Computed values

With r²SCAN, of the electrons alone, at long wavelengths, we obtain for cesium hexafluoroplatinate(IV) (Cs2PtF6) [P-3m1] a RI of 1.567 and a linear birefringence of 0.036. When it is measured, the refractive index is 1.573 (single crystal, middle principal value).
Calculations on sodium orthoborate (Na3BO3) [P21/c] with PBEsol, of the electrons alone, at long wavelengths yield a RI of 1.584 and a linear birefringence of 0.083.
Calculations on CsN2O6Tl [R3m] with r²SCAN, of the electrons alone, at long wavelengths yield a RI of 1.598 and a linear birefringence of 0.229.
With r²SCAN, of the electrons alone, at long wavelengths, we obtain for BaH6Na2Os [F-43m] a RI of 2.051 and a linear birefringence of 0.000.
With r²SCAN, of the electrons alone, at long wavelengths, we obtain for F2ORbSc [P4/mmm] a RI of 1.728 and a linear birefringence of 0.314.
With r²SCAN, of the electrons alone, at long wavelengths, we obtain for sodium azide (NaN3) [P4/mbm] a RI of 1.587 and a linear birefringence of 0.270. Measurements on NaN3 (R-3m) find a refractive index of 1.38 (in the basal plane) and a size of the birefringence of 0.36 (at 589 nm).
With r²SCAN, of the electrons alone, at long wavelengths, we obtain for LiO2Ta [R3m] a RI of 2.702 and a linear birefringence of 1.130.
With r²SCAN, of the electrons alone, at long wavelengths, we obtain for scandium tantalate (ScTaO4) [Pnc2] a RI of 2.176 and a linear birefringence of 0.077.
With r²SCAN, of the electrons alone, at long wavelengths, we obtain for CaN2Ti [P4/nmm] a RI of 2.717 and a linear birefringence of 0.130.
With r²SCAN, of the electrons alone, we obtain for CdLaSe3Tl [R3m] a RI of 2.646 and a linear birefringence of 0.003.
Calculations on potassium metaantimonate (KSbO3) [R-3] with r²SCAN, of the electrons alone, at long wavelengths yield a RI of 1.739 and a linear birefringence of 0.166.
With r²SCAN, of the electrons alone, at long wavelengths, we obtain for Li2N3NaO9 [C2/c] a RI of 1.554 and a linear birefringence of 0.247.